DFT results

## monoclinic InGaSe<sub>3</sub> (space group #11), 2D form, thickness of 3 layers
HSE06+D3(BJ) results
remark: doubtful
electron affinity: 4.18 eV

## AgCd2AlSe4 (space group I-42m), (100) surface, 6.0 Å film
LDA results
electron affinity: 4.70 eV

## cubic KBaHgSb (110) (space group #216), 14.4-Å-thick slab
HSE06 results
electron affinity: 2.21 eV

## triclinic CdGe<sub>2</sub>O<sub>5</sub> (100) (space group #2), 9.7-Å-thick slab
PBEsol results
electron affinity: 5.40 eV

## rhombohedral KRhF<sub>6</sub> (11-20) (space group #148), 3.7-Å-thick slab
HSE12s results
electron affinity: 7.66 eV

## monoclinic SrAgTaS<sub>4</sub> (100) (space group #11), 11.8-Å-thick slab
WC results
electron affinity: 4.13 eV

## Cu2CdGeS3Te (space group Cm), (010) surface, 11.9 Å film
r2SCAN results
electron affinity: 4.44 eV

## monoclinic RuPS (100) (space group #14), 5.3-Å-thick slab
LDA results
electron affinity: 5.12 eV